Crystal, Space group, Functional, Bulk modulus [GPa]
SrLiSb, P63/mmc, WC, 37